| compound | case | theory | result |
|---|---|---|---|
| transition state 2 of the GeH(SiH3)2-SiH3 + NH2O⁻ reaction in aqueous solution (Ge–Si scission, cluster model of SiGe) | 3 further explicit waters, etchant at 1 mol/L, direct path with no adduct; at this point: Ge-O forms and H transfer | B3LYP-D4/C-PCM | r(Ge–Si_leaving) 4.403 Å; magnitude of the imaginary wavenumber 1258 1/cm; r(Ge–O, forming) 2.442 Å; attack angle relative to the bond to the leaving group 43 degrees |
| second transition state in the aqueous oxidation of the Ge-Si bond of Ge(OH)3-SiH3 (a cluster model of SiGe) by peracetic acid with HF | 3 further explicit waters, etchant at 1 mol/L, its parts already together, multistep oxidation; at this point: Si-F forms and Ge-F breaks | B3LYP-D4/C-PCM | r(Ge–Si_leaving) 2.384 Å; magnitude of the imaginary wavenumber 118 1/cm |
| second intermediate in the aqueous oxidation of the Ge-Si bond of Ge(OH)2F-SiH3 (a cluster model of SiGe) by peracetic acid | 3 further explicit waters, etchant at 1 mol/L, multistep oxidation; at this point: with the bond whole | B3LYP-D4/C-PCM | r(Ge–Si_leaving) 2.492 Å |
| GeH2(OH)-SiH3 cluster (model of SiGe) at the intermediate of its aqueous Ge-Si bond cleavage by water with help from NH3 | 3 further explicit waters, etchant at 1 mol/L, direct path with no adduct; at this point: with the bond broken and a new group on the center | B3LYP-D4/C-PCM | r(Ge–Si_leaving) 4.516 Å |
| intermediate in the aqueous oxidation of the Ge-Si bond of GeH3-SiH3 (a cluster model of SiGe) by H2O2 with NH3 | 3 further explicit waters, etchant at 1 mol/L, its parts already together, multistep oxidation; at this point: with the bond whole | B3LYP-D4/C-PCM | r(Ge–Si_leaving) 2.418 Å |
| transition state in the aqueous cleavage of the Ge-Si bond of Ge(OH)-Si at a corner of a ten-atom cage cut from silicon and capped with H, as on a (111) face, with Si elsewhere (a cluster model of SiGe) by HF2⁻ | 3 further explicit waters, etchant at 1 mol/L, direct path with no adduct; at this point: Ge-F forms, Ge-Si breaks and 2 H transfers | B3LYP-D4/C-PCM | r(Ge–Si_leaving) 4.085 Å; magnitude of the imaginary wavenumber 506 1/cm; r(Ge–F, forming) 1.818 Å; attack angle relative to the bond to the leaving group 142 degrees |
| third transition state in the aqueous oxidation of the Ge-Si bond of Ge(OH)2F-SiH3 (a cluster model of SiGe) by HO2⁻ | 3 further explicit waters, etchant at 1 mol/L, multistep oxidation; at this point: Ge-O forms, Ge-Si breaks, O-O breaks and H transfer | B3LYP-D4/C-PCM | r(Ge–Si_leaving) 2.797 Å; magnitude of the imaginary wavenumber 322 1/cm; r(Ge–O, forming) 2.484 Å; attack angle relative to the bond to the leaving group 38 degrees |
| third intermediate in the aqueous oxidation of the Ge-Si bond of Ge(SiH3)F2-SiH3 (a cluster model of SiGe) by HO2⁻ | 3 further explicit waters, etchant at 1 mol/L, multistep oxidation; at this point: with the bond broken and nothing in its place | B3LYP-D4/C-PCM | r(Ge–Si_leaving) 5.029 Å |
| second intermediate in the aqueous cleavage of the Ge-Si bond of Ge(OH)-Si at a corner of a ten-atom cage cut from silicon and capped with H, as on a (111) face, with Si elsewhere (a cluster model of SiGe) by OH⁻ | 3 further explicit waters, etchant at 1 mol/L, associative path; at this point: with the bond broken and a new group on the center | B3LYP-D4/C-PCM | r(Ge–Si_leaving) 3.039 Å |